Compound & Symmetry & Case & Functional & Result \\
\hline
Rb$_{2}$Li$_{2}$SiO$_{4}$ & P-1, No. 2 & nitrogen-on-oxygen substitution ($\mathrm{N_{O}}$), 2i site at (0.14, 0.36, 0.61) & r2SCAN with HSE06 band edges & N$_{unpaired}$ (q = +2) 1; N$_{unpaired}$ (q = +1) 0.00; N$_{unpaired}$ (q = 0) 1; N$_{unpaired}$ (q = -1) 0.00 \\
BiAl2Se4 & P4/nnc & O on Se's site & r2SCAN+rVV10 with HSE06 band edges & N$_{unpaired}$ (q = +1) 1; N$_{unpaired}$ (q = 0) 0.00 \\
Li$_{4}$TaNb$_{3}$O$_{12}$ & R3, No. 146 & tantalum monovacancy ($\mathrm{V_{Ta}}$) & r2SCAN with HSE06 band edges & N$_{unpaired}$ (q = +1) 0.00; N$_{unpaired}$ (q = 0) 1; N$_{unpaired}$ (q = -5) 0.00 \\
Y$_{3}$InO$_{6}$ & R-3, No. 148 & zirconium-on-yttrium substitution ($\mathrm{Zr_{Y}}$) & r2SCAN with HSE06 band edges & N$_{unpaired}$ (q = +1) 0.00; N$_{unpaired}$ (q = 0) 1; N$_{unpaired}$ (q = -1) 0.00 \\